Calculated properties

r2SCAN run on Nd₃IO₇ (C222₁) finished: electronic permittivity by r2SCAN = 4.97
r2SCAN run on Hf₅ZnSb₃ (P6₃/mcm) finished: net moment = 0.00 μB/atom
r2SCAN run on thiospinel CoRh₂S₄ finished: density = 5.51 g/cm³, energy above competing phases = -18 meV/atom, cohesive energy = 4.53 eV/atom
r2SCAN run on Cd₂₄Zn₇NiO₃₂ (Cm) (remark: the magnetic order is undecided) finished: net moment = 0.04 μB/atom
r2SCAN run on Ba₂₄Zr₅RuO₃₆ (P-3), (10-11)-oriented surface finished: surface energy = 0.81 J/m2
r2SCAN run on KBaAu₂Sb₂ (P-3m1), neutral Au-site vacancy (V(Au)), Au-rich finished: defect formation energy = 1.29 eV
r2SCAN run on CuNbN2 (R-3m) finished: bulk modulus = 211 GPa
r2SCAN run on Mn₁₂Ge₅ (I4/m), (110)-oriented surface, slab: large finished: adsorption energy of N by r2SCAN = -1.08 eV, adsorption energy of O by r2SCAN = -1.84 eV, adsorption energy of N less that of O by r2SCAN = 0.763 eV
r2SCAN run on Cs₂CdBr₄ (Pnma) finished: density = 3.96 g/cm³, energy above competing phases = 6 meV/atom, cohesive energy = 2.75 eV/atom
PBEsol run on Cr3Si-type Nb₃Pt, (110)-oriented surface finished: work function = 4.09 eV
r2SCAN run on Ge7Si9 (P1) finished: energy of formation = 0.01 eV/atom
r2SCAN+U run on MoO₂ (Pnma) finished: shear modulus = 78 GPa, Young's modulus = 205 GPa